First-principles data

When free-standing monolayer 1T-PtSe2 with one Pt vacancy and one adsorbed K atom is calculated with RPBE on r²SCAN+rVV10 geometries (remark: the same calculation in r2SCAN+rVV10 missed its lab check), the relative energy of the permeation transition state (reference: isolated atom) is -0.94 eV and the relative energy of the pass-through transition state (zero: adatom on pristine sheet) is 0.50 eV.
When the reaction In(NMe3)* + NMe3(g) → In(NMe3)2* at a top In atom (originally bonded to 6 F) on (01-12) facet of InF3 (1.17 nm² surface cell) is calculated with ωB97M-V//r²SCAN+rVV10 (remark: not checked against measurements; a state may be metastable), the reaction energy for uptake of the ligand is 0.20 eV.
When polar orthorhombic ZrO2 (space group Pca2_1) with 3.12% of the cations replaced by Ba and 6.25% by Ta (0 GPa, one Zr29Ta2BaO64 quasirandom supercell, spatially uniform +P to −P switching, tetragonal pathway) is calculated with r²SCAN+rVV10, the volume per cation at the transition state is 34.41 Å3 and the computed E_gap (at the transition state) is 4.13 eV.
We ran r²SCAN+rVV10 on an adsorbed bismuth cluster of 4 atoms on clean GaN(10-10) (most stable 3D or vertical isomer) and found that its minimum Bi–Bi distance within the cluster is 2.94 Å, its shortest interatomic distance to N in the surface is 2.23 Å, its Bader net charge on the supported cluster (positive = electron-deficient) is 0.77 e, its cluster net spin magnetic moment from Hirshfeld analysis is 0.0 μ_B and its cluster–support adhesion energy, E_adh (gas-phase cluster fixed in the adsorbed geometry as reference, positive for binding) is 5.29 eV.
We ran harmonic transition-state theory on optB88-vdW//rev-vdW-DF2 on H–H bond breaking (H2* → 2 H*) on Rh(211) at an acac precoverage of 2.2 per nm² (1.78 nm² cell, acac: acetylacetonate) (remark: the same calculation in rev-vdW-DF2 missed its lab check on clean surfaces' barriers) and found that its log10 of the reverse rate coefficient in s⁻¹ per surface site at 300 °C, for unit coverages of the reacting species is 8.1 and its log10(reaction probability per collision from the gas) at 300 °C, site blocking by the layer ignored is -0.6.
When mercury on the indium site (Hg_In) in bixbyite In2O3 (Ia-3, cubic) (In site in a shell of 6 O, mean radius 2.19 Å, charge states +1 and 0 with net moments of 0 μB and 1 μB respectively) is calculated with HISS (remark: a lower electronic state was found; such values missed their lab check), the vertical emission energy for radiative electron capture at charge state +1 is 1.09 eV and the vertical excitation energy from the defect level to the CBM, initial charge state 0 is 3.32 eV.
We ran LDA + Kubo-Greenwood on PBEsol geometries on anti-site disordering in tetragonal MoSi2 (I4/mmm, tetragonal) (chemical long-range order 0.76 (1 ordered, 0 random), started with aligned moments, static atoms, averaged over all directions) (remark: not checked against measurements; the true value may be far higher, owing to localization; the host has few or slow carriers, so it may be off severalfold; run without spin, though such a defect may be magnetic; relaxed without spin) and found that its spin-up residual resistivity (spin parallel to the initial moments) is 790 μΩ cm and its ρ0↓ (↓ = spin antiparallel to the starting moments) is 790 μΩ cm.
When an O atom (bonded to 4 Zn; 2.56 Å from the defect) at an O vacancy holding two H (charge +2; as one H on metal and a hydroxyl; the missing O was bonded to 4 Zn; nearest metals Zn at 1.8 Å, Zn at 1.9 Å, Zn at 2.1 Å, Zn at 2.4 Å and Zn at 3.4 Å) in amorphous GaZnO_x (Ga/Zn = 1/2) is calculated with LAK on r²SCAN geometries (remark: such values missed their lab check; a learned potential made the glass; the sign means little, as η is near 1), the nuclear quadrupole coupling constant C_Q of ¹⁷O is 1.92 MHz.